DFT results

Calculations on the (10$\bar{1}$0) surface plane of hexagonal ZnNiLa (P$\bar{6}$2m) (6.3 Å thick) with LDA yield a density of states within about 0.2 eV of the Fermi energy of 0.909 states/eV per atom.
Calculations on the (0001) surface of TaGeSi (P3212) (6.6 Å film) with PBEsol yield a density of states within about 0.2 eV of the Fermi energy of 0.772 states/eV per atom.
With LDA, we obtain for the (100) surface plane of tetragonal Ni$_{2}$LaGe$_{2}$ (I4/mmm) (8.3 Å thick) a density of states within about 0.2 eV of the Fermi energy of 0.642 states/eV per atom.
With PBEsol, we obtain for the (100) surface plane of monoclinic TiHf$_{2}$N$_{3}$ (C2/m) (13.2 Å thick) (remark: doubtful) a density of states within about 0.2 eV of the Fermi energy of 0.366 states/eV per atom.
With r2SCAN+rVV10, we obtain for the (110) surface plane of orthorhombic In$_{4}$Cu (Ccce) (5.5 Å thick) (remark: doubtful) a density of states within about 0.2 eV of the Fermi energy of 0.495 states/eV per atom.
Calculations on the (010) surface of PdNiGe2 (P21/m) (7.0 Å film) with PBEsol (remark: doubtful) yield a density of states within about 0.2 eV of the Fermi energy of 0.421 states/eV per atom.
With PBE, we obtain for the (11$\bar{2}$0) surface plane of hexagonal TaP (P$\bar{6}$m2) (6.6 Å thick) (remark: doubtful) a density of states within about 0.2 eV of the Fermi energy of 0.287 states/eV per atom.
Calculations on the (101) surface plane of tetragonal TlNi$_{2}$S$_{2}$ (I4/mmm) (7.1 Å thick) with r2SCAN yield a density of states within about 0.2 eV of the Fermi energy of 0.833 states/eV per atom.